Within r²SCAN with HSE06 band edges, Zr_i in La2Zr2O7 (lanthanum zirconium oxide) (space group C2/m, no. 12) (remark: further charges may be stable) is found to have a (+4/+3) defect level above the top of the valence band of 3.16 eV, a (+4/+3) defect level below the bottom of the conduction band of 2.47 eV, a (+3/+2) defect level above the top of the valence band of 3.84 eV, a (+3/+2) defect level below the bottom of the conduction band of 1.80 eV, a (+2/+1) defect level above the top of the valence band of 4.28 eV and a (+2/+1) defect level below the bottom of the conduction band of 1.35 eV.

Va_Cu in CuGa2AsTe2 (space group I-4m2, no. 119) was studied in DFT-HSE06, where its (0/−1) defect level above the top of the valence band equals 0.03 eV and its (0/−1) defect level below the bottom of the conduction band equals 0.91 eV.

Within DD-RSH-CAM, Va_O in Bi2O3 (bismuth oxide) (space group P21/c, no. 14) (at (0.22, 0.56, 0.57) on a 4e lattice site) is found to have a (+2/0) defect level above the top of the valence band of 2.53 eV, a (+2/0) defect level below the bottom of the conduction band of 1.37 eV, a (0/−2) defect level above the top of the valence band of 3.03 eV and a (0/−2) defect level below the bottom of the conduction band of 0.87 eV.

Within r²SCAN with HSE06 band edges, Li on Cd's site in Mg2CdZnS4 (space group I-42m) (remark: further charges may be stable) is found to have a (0/−1) defect level above the top of the valence band of 0.87 eV and a (0/−1) defect level below the bottom of the conduction band of 2.59 eV.

Ga_Ag in Ag2GaAlSe4 (silver gallium aluminum selenide) (space group I-4, no. 82) (2a (0, 0, 0)) was studied in DFT-HSE06 (remark: further charges may be stable), where its (+2/+1) defect level above the top of the valence band equals 1.14 eV, its (+2/+1) defect level below the bottom of the conduction band equals 0.75 eV, its (+1/0) defect level above the top of the valence band equals 1.20 eV and its (+1/0) defect level below the bottom of the conduction band equals 0.68 eV.

Within r²SCAN+rVV10 with HSE06 band edges, Ca vacancy in CaAgBi (space group P63mc) is found to have a (0/−1) defect level above the top of the valence band of 0.00 eV, a (0/−1) defect level below the bottom of the conduction band of 0.12 eV, a (−1/−2) defect level above the top of the valence band of 0.02 eV and a (−1/−2) defect level below the bottom of the conduction band of 0.11 eV.

N on S's site in LaCuOS (space group P4/nmm) was studied in r²SCAN with HSE06 band edges (remark: further charges may be stable), where its (0/−1) defect level above the top of the valence band equals 1.05 eV and its (0/−1) defect level below the bottom of the conduction band equals 1.84 eV.

Substitutional terbium on the copper site in Cu2SiTe3 (space group Cc) (4a position with (x, y, z) = (0, 0.09, 0)) was studied in r²SCAN+rVV10 with HSE06 band edges (remark: further charges may be stable; 4f levels left out), where its (+2/0) defect level above the top of the valence band equals 0.26 eV and its (+2/0) defect level below the bottom of the conduction band equals 0.61 eV.

S on P's site in zinc-blende AlP (space group F-43m) was studied in r²SCAN with HSE06 band edges (remark: further charges may be stable), where its (+1/0) defect level above the top of the valence band equals 2.24 eV and its (+1/0) defect level below the bottom of the conduction band equals 0.05 eV.

Within DFT-HSE06, Va_F in ZnPdF6 (zinc palladium fluoride) (space group R-3, no. 148) is found to have a (+1/0) defect level above the top of the valence band of 1.15 eV and a (+1/0) defect level below the bottom of the conduction band of 2.71 eV.

Within DD-RSH-CAM, Al_i in Al2Se3 (aluminum selenide) (space group Cc, no. 9) (remark: further charges may be stable) is found to have a (+3/+1) defect level above the top of the valence band of 1.61 eV, a (+3/+1) defect level below the bottom of the conduction band of 1.88 eV, a (+1/−1) defect level above the top of the valence band of 2.80 eV, a (+1/−1) defect level below the bottom of the conduction band of 0.69 eV, a (−1/−3) defect level above the top of the valence band of 3.05 eV and a (−1/−3) defect level below the bottom of the conduction band of 0.44 eV.

Within DFT-HSE06, interstitial W in CaWO4 (space group I41/a) is found to have a (+4/+3) defect level above the top of the valence band of 2.05 eV, a (+4/+3) defect level below the bottom of the conduction band of 3.63 eV, a (+3/+2) defect level above the top of the valence band of 2.33 eV, a (+3/+2) defect level below the bottom of the conduction band of 3.35 eV, a (+2/+1) defect level above the top of the valence band of 3.49 eV and a (+2/+1) defect level below the bottom of the conduction band of 2.20 eV.

Within DFT-r2SCAN, the Si_C–Sc_Si complex in 4H-SiC is found to have a (+3/+1) defect level above the top of the valence band of 0.51 eV, a (+1/0) defect level above the top of the valence band of 0.43 eV and a (0/−1) defect level above the top of the valence band of 1.08 eV.

P_Si in chalcopyrite MgSiP2 was studied in r²SCAN with HSE06 band edges (remark: further charges may be stable), where its (+1/−1) defect level above the top of the valence band equals 1.95 eV and its (+1/−1) defect level below the bottom of the conduction band equals 0.05 eV.

Li on Hg's site in Cu2HgSnTe2Se2 (space group C2) was studied in DFT-HSE06, where its (0/−1) defect level above the top of the valence band equals 0.04 eV and its (0/−1) defect level below the bottom of the conduction band equals 0.33 eV.

Ga_Sn in half-Heusler ZrNiSn (space group F-43m, no. 216) was studied in DFT-HSE06, where its (0/−1) defect level above the top of the valence band equals 0.03 eV and its (0/−1) defect level below the bottom of the conduction band equals 0.55 eV.

N_S in Cu3PS4 (space group Pmn21, no. 31) (2a (0, 0.14, 0.62)) was studied in r²SCAN with HSE06 band edges, where its (0/−1) defect level above the top of the valence band equals 0.13 eV and its (0/−1) defect level below the bottom of the conduction band equals 2.11 eV.

Within r²SCAN+rVV10 with HSE06 band edges, Pb_Bi in BiSbTe3 (space group R3m, no. 160) is found to have a (0/−1) defect level above the top of the valence band of 0.00 eV and a (0/−1) defect level below the bottom of the conduction band of 0.64 eV.

Within r²SCAN with HSE06 band edges, Fe on Li's site in LiPrO2 (space group P21/c) (remark: further charges may be stable; 4f levels left out) is found to have a (0/−1) defect level above the top of the valence band of 4.26 eV and a (0/−1) defect level below the bottom of the conduction band of 0.70 eV.

Within PBE0, the Zr_Al–B_Al complex in wurtzite AlN (space group P63mc, no. 186) is found to have a (+2/+1) defect level above the top of the valence band of 0.61 eV, a (+1/0) defect level above the top of the valence band of 4.70 eV and a (0/−1) defect level above the top of the valence band of 5.41 eV.

Within r²SCAN with HSE06 band edges, Sb vacancy in ullmannite-type IrSbSe (space group P213) (remark: further charges may be stable) is found to have a (−1/−2) defect level above the top of the valence band of 1.26 eV and a (−1/−2) defect level below the bottom of the conduction band of 0.65 eV.

Interstitial Sb in rhombohedral SbI3 (space group R-3) was studied in DD-RSH-CAM (remark: further charges may be stable), where its (+3/−1) defect level above the top of the valence band equals 1.34 eV and its (+3/−1) defect level below the bottom of the conduction band equals 1.59 eV.

Va_In in AgHg2InSe4 (silver mercury indium selenide) (space group Cm, no. 8) was studied in r²SCAN+rVV10 with HSE06 band edges, where its (+1/0) defect level above the top of the valence band equals 0.22 eV and its (+1/0) defect level below the bottom of the conduction band equals 0.01 eV.

Within DD-RSH-CAM, N_O in Ba3ZnNb2O9 (barium zinc niobium oxide) (space group P-3m1, no. 164) (Wyckoff site 6i, x = 0.17, y = 0.83, z = 0.68) (remark: further charges may be stable) is found to have a (+3/+2) defect level above the top of the valence band of 2.03 eV, a (+3/+2) defect level below the bottom of the conduction band of 3.34 eV, a (+2/−1) defect level above the top of the valence band of 2.55 eV and a (+2/−1) defect level below the bottom of the conduction band of 2.82 eV.